DFT results

When a Bi_{V} center (next to 6 Se) in Hf3Se9TeV2 (No. 156) (1 in every 6 substituted) is calculated with r2SCAN+D3(BJ), the unit-cell parameter a is 3.716 Å, the c-axis length is 30.85 Å, the mean dopant–neighbour distance over the 6 closest atoms is 2.879 Å and the per-atom volume change ΔV/V0 is 2.849 %.
We ran DFT (LDA) on a Se_{Te} center in SbSc5Te4 (No. 87) (1 in every 12 substituted) and found that its near-Fermi-level density of states (DOS, window half-width ≈ 0.4 eV) is 0.699 states/eV per atom.